Calculated properties

monoclinic Mo4SSe7 [Cm], freestanding sheet, 1L nanosheet
functional: HSE06@PBE
remark: doubtful
CBM depth below vacuum: 3.4 eV

low quartz (silica), (0001) face, film 7.3 angstroms in thickness
functional: DFT-PBEsol
VBM depth below vacuum: 8.5 eV
experimental value: SiO2 (amorphous): ionisation energy 9.4 eV

rock-salt scandium nitride
functional: vdW-DF-cx
remark: doubtful: the k-points may have missed a band edge, or a crossing of bands
calculated E_gap (HOMO-LUMO): 0.052 eV

Th [Fm-3m], (110) surface, 7.0 Å film
functional: r2SCAN+SOC
remark: doubtful: it includes the strain energy of another functional's geometry
γ_surf: 1.4 J/m²

cubic BaPtSi [P2_13], neutral platinum vacancy (V(Pt)), 24 atoms per supercell, pure elements as reference
functional: DFT (LDA)
remark: doubtful: it includes the strain energy of another functional's geometry
energy of formation: 3.1 eV

InAl2As3 [Imm2], (010) surface, 6.2 Å film
functional: DFT-PBE
CBM depth below vacuum: 4.9 eV

tetragonal Fe2CoZn [P4/mmm]
functional: revPBE
density of states within about 0.4 eV of the Fermi energy: 0.652 states/eV per atom
spin polarization near the Fermi level: -63.33 %
largest atomic spin magnetic moment: 2.655 μB

orthorhombic HfSnGeSiO8 [Imm2]
functional: DFT-PBEsol
D_calc: 6.932 g cm⁻³
⟨dNN⟩: 1.864 Å
a-axis lattice constant: 6.454 Å
b lattice parameter: 6.465 Å
c lattice constant: 6.038 Å
mean bond length at the Sn site for 6-fold coordination: 2.052 Å

Ge2ZrTiO6 [I4mm]
functional: MACE-MPA-0 (machine-learned potential)
mean atomic volume: 14 Å³ per atom

rhombohedral ScGaO3 [R32]
functional: DFT-r2SCAN
second-order elastic constant C44: 83.26 GPa
Γ-point frequency of the computational cell's topmost phonon branch: 664.5 1/cm
VRH Poisson's ratio: 0.311
longitudinal sound speed in the polycrystalline material: 8.061 km/s
polycrystalline shear wave velocity: 4.218 km/s
Debye temperature from elastic wave velocities: 638.1 K

rhombohedral Cd2SSe(11-20) [R3m], film 6.3 angstroms in thickness
functional: rev-vdW-DF2
VBM depth below vacuum: 5.9 eV

Zr2AlC MAX phase [P6_3/mmc]
functional: DFT-PBEsol
mean atomic volume: 17 Å³ per atom